LaPtZnAl2 [I4mm]; DFT (r2SCAN); volumetric mass density 7.588 g/cm3; ⟨dNN⟩ 2.668 Å; lattice parameter a 4.260 Å; c-axis lattice parameter 10.93 Å; average nearest-neighbor distance at the 16-coordinate La site 3.372 Å
ZrWSn2Se3S5 [P1]; DFT (PBEsol) (remark: doubtful: the cells may differ in a second way, such as a distortion that only some of them made, so their differences needn't come from the stated change); highest phonon frequency at q = 0 for the cell used in the calculation 371.4 cm-1